We ran PBEsol on the (001) surface of cubic AuBiTe (P213) (3.4 Å film) and found that its E_vac − E_VBM is 4.86 eV.
When neutral Hf on the Ta site (site 1 of 2) in monoclinic HfZr3Ta2N6 (Cm) (36-atom cell, from the pure elements) is calculated with PET-OMAD-S (machine-learned potential), the formation enthalpy is -1.16 eV.
We ran PBEsol on the (110) surface of tetragonal Ni2AuCu (P4mm) (3.8 Å film) and found that its specific surface energy is 1.87 J/m^2.
We ran PBEsol on monoclinic Cs2Rh2SeS3 (Cm) and found that its enthalpy of formation is -0.77 eV atom⁻¹.